Calculated properties

crystal; space group; system; theory; result; experiment
LaB3C3; Pm-3n; no spin; GGA-PBE; K0 248 GPa; -
alpha-aluminum oxide; -; -; r²SCAN0; calculated VBM–CBM gap 9.7 eV; band gap 8.8 eV (α (sapphire))